Computed values

## Ba₄ZrSe₆ in R3̄c, #167
r2SCAN results
rigidity modulus: 24 GPa
elastic modulus (E): 60 GPa

## BaTmCuS₃ in Cmcm, #63
r2SCAN results
rigidity modulus: 34 GPa
elastic modulus (E): 87 GPa

## MgZn7O8 in P3m1
r2SCAN results
rigidity modulus: 43 GPa
elastic modulus (E): 117 GPa

## LaSiTe₃ in P2₁/c, #14
r2SCAN+rVV10 results
rigidity modulus: 19 GPa
elastic modulus (E): 49 GPa

## ordered Mg₀.₂₅Cd₀.₂₅Zn₀.₅S in I4̄, #82
r2SCAN results
rigidity modulus: 26 GPa
elastic modulus (E): 69 GPa

## LiAl₂O₂N in Pnnm, #58
r2SCAN+rVV10 results
rigidity modulus: 75 GPa
elastic modulus (E): 191 GPa

## BaCa₂Ru₄Si₄ in I4mm, #107
r2SCAN results
rigidity modulus: 32 GPa
elastic modulus (E): 74 GPa

## Ni2Pd4Cu3In3 in P4/mmm
r2SCAN results
rigidity modulus: 40 GPa
elastic modulus (E): 111 GPa